At the GGA-PBEsol level, monoclinic ordered In0.5Al1.5O3 (Cm, #8) (lattice parameters set to InGa3O6 values) shows a mean electron effective mass of 0.32 m_e.